Calculated properties

Task: estimate the DFT-PBEsol result for Ga2AlAs3 in C2221.
Answer: reciprocal of the direction-averaged inverse hole effective mass 0.130 m₀, Hill shear modulus 41.81 GPa, isotropic Young's modulus in the Voigt–Reuss–Hill (VRH) scheme 104.7 GPa, ν_VRH 0.252 and H_V (empirical estimate) 6.313 GPa